thermal ALD of Ru on Ru(0001) from Ru(cymene)(tmm), then NH3, then H2, doses: 10 Pa for 2 s then 100 Pa for 10 s then 100 Pa for 10 s, with 5 s purges, cymene: p-cymene, tmm: trimethylenemethane
functional: a mean-field microkinetic model on rev-vdW-DF2 (worse than guessing on published processes)
remark: this model missed its lab check; the model has no sink for the precursor's carbon, so any that stays limits growth; no growth of Ru, with solid C favoured; that may be false, as this functional puts deposition too far uphill; not yet steady
net Ru GPC at 100 °C: 0.019 atoms/nm²
net Ru GPC at 200 °C: 0.00 atoms/nm²

thermally driven ALD of RuSi (pulse order: Ru3(CO)12, Si2H6) on the CsCl-type RuSi(110) surface terminated by ruthenium and silicon, doses: 10 Pa for 2 s then 100 Pa for 10 s, with 5 s purges
functional: a mean-field microkinetic model on optB88-vdW//rev-vdW-DF2 (worse than guessing on published processes)
remark: this model missed its lab check; growth from the precursor alone may be false; the model has no sink for the precursor's carbon, so any that stays limits growth; unlimited, CVD-like growth from an endless supply of gas, off the film's composition, with solid SiC favoured
net Ru GPC at 100 °C: 1.1 atoms/nm²
net Si GPC at 100 °C: 1.7 atoms/nm²